| Crystal | System | Functional | Remark | Result |
|---|---|---|---|---|
| one added water molecule (whole or as two hydroxyls) in amorphous In-Zn oxide (In:Zn = 5:1) | at a site beside a void where it rests at charge 0 as two hydroxyls, with O bonded to Zn at 2.00 Å, In at 2.27 Å, In at 2.28 Å, and O bonded to Zn at 2.10 Å, In at 2.20 Å, In at 2.22 Å, Fermi level at the conduction band minimum, against water vapour | HSE | a learned potential made the glass; not checked against measurements, and a related check on crystals missed; without dispersion; one site in one model | formation energy (charge 0) -1.36 eV |
| solid C11H23ClGeN2 (SMILES CC(C)[N]1C(C(C)(C)C)=[N+](C(C)C)[Ge-]1[Cl]) | type: molecular crystal, space group: C2/c, Z (primitive): 4, model: ordered (actual crystal disordered) | rev-vdW-DF2 | - | mean Ge-Cl bond length 2.309 Å; mean Ge-N bond length 2.017 Å; shortest intermolecular Ge-H contact 3.19 Å; shortest intermolecular Cl-H contact 2.82 Å; shortest intermolecular H-H contact 2.25 Å |
| a-InGaZnO4 obtained at a quenching rate of 270 K ps⁻¹ | Zn atom (neighbours O at 1.96, 2.00 and 2.06 Å; H at 1.59 Å; nearest metal In at 3.05 Å; 1.59 Å from the defect) at an O vacancy holding two H (charge 0; as two H on metals; the missing O was bonded to 2 In and 2 Zn; nearest metals Zn at 1.8 Å, Zn at 2.0 Å, In at 2.2 Å, Ga at 3.4 Å and Ga at 3.5 Å) | r²SCAN | such values missed their lab check; a learned potential made the glass; includes a lasting rearrangement of the glass | quadrupole coupling C_Q of ⁶⁷Zn -23.1 MHz; field-gradient asymmetry η 0.83 |
| cuprite Cu2O | P(O) | r2SCAN with HSE06 band edges | a further charge may be stable; this method missed its lab check | highest stable charge 0.00 e; lowest stable charge -1 e |